DFT results

La6As5S [C2/m, monoclinic] by r²SCAN+rVV10 -> DOS at the Fermi level 0.21 per eV per atom
CoGeOSe [Pca21] by r²SCAN shifted to the HSE06 gap -> calculated absorption onset relative to the band gap 0.17 eV, direct absorption onset at α = 10 μm⁻¹ 2.54 eV, linear absorption coefficient (direct transitions, 589 nm) 0.61 per μm, theoretical maximum power conversion efficiency of a 0.5 μm thick solar cell from direct absorption 18.7 %
NbFe2Ni9 [P4/mmm] by r²SCAN -> intraband plasma frequency 2.60 eV, rms electron group velocity at E_F 2.44 ×10⁵ m/s, ρ_0 × λ 23.3 ×10⁻¹⁶ Ω m², smallest principal plasma frequency 1.37 eV, max. plasma freq. 3.03 eV, electrical resistivity times electron mean free path (ρ·λ) for transport along the best axis 16.3 ×10⁻¹⁶ Ω m²
Y2MgNiO6 [R-3, rhombohedral] by r²SCAN+U -> mean Bader atomic volume of yttrium 12.3 Å³, mean Bader atomic volume of magnesium 4.2 Å³, mean Bader atomic volume of nickel 6.3 Å³, mean Bader atomic volume of oxygen 11.8 Å³
AgGa5Al2 [P1] by r²SCAN -> DOS at the Fermi level 0.33 per eV per atom
Tl2PdF5 [P4/mmm, tetragonal] by r²SCAN shifted to the HSE06 gap -> calculated absorption onset relative to the band gap 0.30 eV, direct absorption onset at α = 10 μm⁻¹ 3.01 eV, linear absorption coefficient (direct transitions, 589 nm) 0.00 per μm, theoretical maximum power conversion efficiency of a 0.5 μm thick solar cell from direct absorption 4.0 %
C15 erbium dialuminide by r²SCAN -> Re(ε) at 633 nm 3.6, imaginary part of the dielectric function at 633 nm 39
C16H19ClFN [P-1, triclinic] by r²SCAN+rVV10 -> absolute value of the nuclear quadrupole coupling constant of chlorine 5.80 MHz, max. NQR freq. (Cl) 2.92 MHz, electric field gradient V_zz at F 28.3 ×10²¹ V/m², quadrupole asymmetry parameter for fluorine 0.01